Simulation summary

| Formula | Space group | Functional | Average volume per atom [Å^3/atom] |
|---|---|---|---|
| tantalum molybdenum carbide TaMoC2 | P-6m2 | LDA | 10.6 |
| barium strontium hafnium oxide BaSrHf2O6 | Fm-3m | GGA-PBE | 14.5 |